DFT results

Calculations on Cu3Zn2 (C2/m) with r²SCAN yield an elastic constant (C11) of 203 GPa, an elastic constant (C12) of 132 GPa, an elastic constant (C13) of 84.5 GPa, an elastic constant (C22) of 165 GPa, an elastic constant (C23) of 124 GPa and an elastic constant (C33) of 201 GPa. Calculations on cesium copper cadmium chloride (CsCuCdCl6) (P312) with r2SCAN+rVV10 yield a magnetic moment of 0.00 μB per atom.